compound & symmetry & case & theory & remark & result \\
\hline
chlorine-terminated silicon (111) surface with one Cl on each topmost atom & - & recoil ejection of SiCl from the surface, kick 25° from the outward normal at a random open azimuth to the group SiCl as a whole, which has 3 Si-Si bonds to the surface and whose Si lies 2.06 Å below the highest atom, 1.15 nm² cell at 0 K, one trajectory after a recoil of 9.819 eV & r²SCAN molecular dynamics & - & sphere-integrated magnetic moment on the SiCl fragment after 11.27 fs 0.00 μB; sphere-integrated magnetic moment on the SiCl fragment after 21.69 fs 0.00 μB; sphere-integrated magnetic moment on the SiCl fragment after 37.35 fs 0.00 μB; sphere-integrated magnetic moment on the SiCl fragment after 54.16 fs 0.00 μB; sphere-integrated magnetic moment on the SiCl fragment after 71.31 fs 0.00 μB; sphere-integrated magnetic moment on the SiCl fragment after 92.53 fs 0.00 μB \\
the reaction cyclo[C(CH2CH3)CH2CH2CH2CH2]* → cyclo[C(CH2CH3)CH2CH2CH2CH]* + H* on Al-terminated RuAl(100) & - & - & r²SCAN+rVV10//rev-vdW-DF2 & not checked against measurements & energy of reaction with all species adsorbed separately 0.45 eV \\
a-InGaZnO (In:Ga:Zn = 1:2:1) & - & In atom (bonded to 5 O; to 6 O without the defect; 2.55 Å from the defect) at an O vacancy holding one H (charge -1; as H on metal; the missing O was bonded to 3 In and 1 Ga; nearest metals Ga at 2.3 Å, In at 2.3 Å, In at 2.4 Å, In at 2.5 Å and Zn at 3.1 Å) & DFT-r2SCAN & such values missed their lab check, which had only other elements; a learned potential made the glass; it may ionize in a larger cell; metals trap two of the electrons, and in HSE06 such forms are almost never as stable as charge +1; includes a lasting rearrangement of the glass & ¹¹⁵In nuclear quadrupole coupling constant (C_Q) 161 MHz; quadrupolar asymmetry parameter ηQ 0.77 \\
gaseous NiHCl & - & name: chlorohydridonickel & ωB97M-V//ωB97X-D3(BJ) & - & contribution of nickel 3d atomic orbitals to the molecular orbital holding the excess electron in the relaxed anion 65 %; contribution of nickel 4s atomic orbitals to the molecular orbital holding the excess electron in the relaxed anion 32 %; rms radius of the added electron's orbital at the anion equilibrium geometry 1.3 angstrom \\
gaseous ReI5⁺ & - & quartet, rearranged, cation of: rhenium pentaiodide & ωB97X-D3(BJ) & a ground state's spin is unsure & ZPE correction 0.100 eV; minimum harmonic frequency ω_min 30 1/cm; highest harmonic frequency 266 1/cm \\
organosilicate glass (SiCOH) with CH3/Si = 1/3 (Si30C10O55H30 model) & - & one NO molecule, one amorphous cell, at the diffusion path's bottleneck, nearest atom 1.45 Å from its center in the gas-free matrix, minimum penetrant–matrix distance N–H 2.37 Å & r²SCAN+rVV10 & not checked against measurements; the glass is a bond-switching model; the search can miss sites where the gas takes an electron or reacts; a lower site may be missing & activation energy for diffusion, from the most stable site to the top of the easiest path through the glass 0.62 eV \\
a-InGaZnO (In:Ga:Zn = 4:2:3) & - & O atom (bonded to 1 In, 1 Ga and 2 Zn; to 2 In and 2 Zn without the defect; 2.65 Å from the defect) at an O vacancy (charge +2; the missing O was bonded to 1 In, 1 Ga and 1 Zn; nearest metals Zn at 2.2 Å, In at 2.2 Å, Ga at 2.3 Å, Zn at 3.3 Å and In at 3.4 Å) & DFT-r2SCAN & not checked against measurements; a learned potential made the glass; without the cell's charged background, about 0.2 eV higher per unit of positive charge; with the core hole its sign may differ & O 1s XPS binding energy shift (initial-state approximation) referenced to the mean of all O sites in the defect-free film 0.76 eV; O 1s binding energy shift in the initial-state approximation, relative to the same atom without the defect 0.71 eV \\
perovskite polymorph of BaTiO3 & - & (001)-oriented film under 0% biaxial strain, space group R3m & DFT-PBEsol & not checked against measurements & lowest zone-center optical phonon frequency of the 20-atom cell without LO-TO splitting 100 1/cm; highest zone-centre optical phonon frequency in the 20-atom cell without LO-TO splitting 768 1/cm \\
surface reaction AlCl(ads) → Al(ads) + Cl(ads) on Al/Ir-terminated IrAl(110) & - & - & rev-vdW-DF2 & - & Al-Cl separation at the saddle point for the dissociating bond 2.78 angstrom; TS imaginary mode frequency with a frozen slab (absolute value) 112 1/cm; q_ads(TS), net Bader charge 0.58 e; ZPE(TS) − ZPE(reactant state) -0.02 eV \\
the reaction Al(CH3CH(CH2)CH3)* + H* → Al* + CH3CH(CH3)CH3* on Al/Ni-terminated NiAl(110) & - & - & RPBE//rev-vdW-DF2 & - & Ea relative to separately adsorbed reactants 1.85 eV \\
amorphous HfO2 on amorphous SiO2 & - & O vacancy (charge +2; 5.5 Å into the amorphous HfO2 from the interface; nearest its centre are O at 2.1 Å, Hf at 2.2 Å and Hf at 2.3 Å) in a stack & PBEsol on HSE06 geometries & atoms' shifts narrowly missed their lab check; one small model of the interface & defect-induced O 1s core-level binding-energy shift without final-state effects, for an individual atom 3.7 Å from the defect centre 0.35 eV; defect-induced Hf 4f core-level binding-energy shift without final-state effects, for an individual atom 3.8 Å from the defect centre 0.33 eV; defect-induced O 1s core-level binding-energy shift without final-state effects, for an individual atom 3.9 Å from the defect centre 0.66 eV \\
a-Al2O3 with a surface OH coverage of 7.2 per nm² & - & pyrrole adsorbed, A = 1.11 nm² per cell & transition-state theory on HSE06-D3(BJ)//r²SCAN+rVV10 & not checked against measurements; includes a surface proton's move; one patch of a glass that a learned potential made; the slab has a lower form & Arrhenius activation energy for molecular desorption (250 °C) 0.96 eV; log10 of the rate constant for non-dissociative desorption in s⁻¹ at 150 °C 5.1; log10 of the rate constant for non-dissociative desorption in s⁻¹ at 250 °C 7.3; log10 of the rate constant for non-dissociative desorption in s⁻¹ at 350 °C 8.8; log10 of the rate constant for non-dissociative desorption in s⁻¹ at 450 °C 9.8 \\
the reaction Ru(EtCp)2* + O* → Ru(cyclo[C(CHCH3)CHCHCHCH])(EtCp)* + OH* on Ru(0001) precovered with 5.0 O per nm² & - & 1.59 nm² cell & optB88-vdW//rev-vdW-DF2 & the same calculation in rev-vdW-DF2 missed its lab check on clean surfaces' barriers; no saddle, and the path may rise further & energy barrier of the proposed pathway from the isolated adsorbed reactants 1.40 eV \\
cubic Y2O3 & Ia-3 & interstitial O, charge -1, spin 1/2, about C1 symmetry, nucleus: Y with 6 O at 2.24 to 2.32 Å, 3.96 Å from the atom with the most spin & DFT-HSE06 & this charge is never the stable one; the isotropic part lacks core polarization & ⁸⁹Y HFC principal value (smallest in magnitude) -0.15 MHz; ⁸⁹Y principal hyperfine coupling constant (intermediate in magnitude) -0.20 MHz; ⁸⁹Y HFC principal value (largest in magnitude) -2.28 MHz \\
w-InN & - & Al_In defect & DD-RSH-CAM & - & dNN(Al–N) at q = 0 1.93 angstrom; off-center displacement of Al (charge state 0) 0.01 angstrom \\
the reactant complex of the gas-phase protolysis RhCl(CO)2 + CH3CH(CH3)OH → Rh(CH3CH(CH3)O)(CO)2 + HCl & - & singlet & r²SCAN-D4//ωB97X-D3(BJ) & not checked against measurements & relative enthalpy at 298 K (vs. separated reactants) -127.2 kJ/mol \\
an intermediate of the gas-phase insertion SiHCl3 + SiH2 → SiH3SiCl3 & - & singlet, with both the old and the new bonds & PBE0-D3(BJ)//ωB97X-D3(BJ) & not checked against measurements & relative enthalpy at 298 K (vs. separated reactants) -98.3 kJ/mol \\
Si-terminated ZrSi2(021) surface with one Si atom at 0.4 Å depth replaced by Al & - & axes c < a < b & BEEF-vdW on rescaled rev-vdW-DF2 geometries & the same calculation in rev-vdW-DF2 missed its lab check on pure metals & E_f(Al_Si) with respect to solid Al and Si 0.45 eV; energy of the impurity at this site relative to the same kind of site 5.3 Å deep (negative means more stable here) 0.17 eV \\
wurtzite AlN with Ca on 16.7% of the cation sites and Ti on 16.7% of the cation sites & - & (0001) film at 0% biaxial strain, one quasi-random Al32Ca8Ti8N48 cell, single domain & r²SCAN+rVV10 & - & clamped-ion piezoelectric stress constant e33 -0.59 C m⁻²; internal-strain part of the piezoelectric stress constant e33 2.08 C m⁻²; elastic constant C33 without internal-strain relaxation 376 GPa \\
wurtzite ZnO with Na on 16.7% of the cation sites and Ga on 16.7% of the cation sites & - & stress-free, one quasi-random Zn32Na8Ga8O48 cell, single domain & DFT-r2SCAN & not checked against measurements & piezoelectric constant e33 1.13 C m⁻²; piezoelectric constant e31 -0.53 C m⁻²; piezoelectric constant e15 -0.43 C m⁻²; e31,f -1.12 C m⁻² \\
rutile TiO2 with 2 Al for Ti and 1 O vacancy in 16 formula units & - & lowest arrangement found, (110) film at -1% biaxial strain, space group Fmm2 & DFT-PBEsol & not checked against measurements; the rutile cell can't hold a distortion that may lower it; for one orientation of the dopants & lowest zone-center optical phonon frequency of the 47-atom cell without LO-TO splitting 50 1/cm; highest zone-centre optical phonon frequency in the 47-atom cell without LO-TO splitting 892 1/cm \\
amorphous SiO2 with 4.1 OH per nm² & - & reaction [C2H3O2]* + HfCp2Cl2 → Cl* + [C2H3O2]Hf(C5H5)2Cl (HfCp2Cl2 = dichlorobis(cyclopentadienyl)hafnium) at a full inhibitor layer of acetic acid (bound by AcOH + OH* → C2H3O2* + H2O; 3.4 per nm²), 1.45 nm² cell & rev-vdW-DF2//r²SCAN+rVV10 & not checked against measurements; a spectator ligand has slipped on or left its metal; from a constrained structure, not a true saddle; one patch of a glass that a learned potential made; the slab has a lower form & transition-state energy referenced to the reactants at infinite separation 1.44 eV; barrier height measured from the adsorbed state 2.28 eV \\
bare β-Si3N4(0001) & - & Cl atom (bonded to Si of the surface) of reacted SiH2Cl2 (split into ClH2Si (on N and Si) and Cl (on Si)), coverage 0.67 per nm² & r²SCAN+rVV10 & the surface is metastable, as it has a lower form; other products may be lower & r(Cl_ads–Si_surf) 2.03 angstrom; z − z(top heavy atom of the adsorbate-free surface) 1.6 angstrom \\
interstitial C at the asymmetric 40.5° grain boundary (5 -14 3)/(-5 -13 6) (Σ23) in bcc Mo & - & site ranked 43 of 82 from the most stable by a learned potential, 0.66 solute atoms per nm² & LAK + Landauer transport & the same calculation in r2SCAN missed its lab check on pure metals' clean boundaries & excess specific resistance relative to the clean boundary 0.023 fΩ m²; RA 0.998 fΩ m²; mean reflection coefficient for electrons arriving from the (5 -14 3) grain 54.3 %; mean reflection coefficient for electrons arriving from the (-5 -13 6) grain 53.5 %; specific Landauer conductance (per unit area) 0.5401 ×10¹⁵ S/m² \\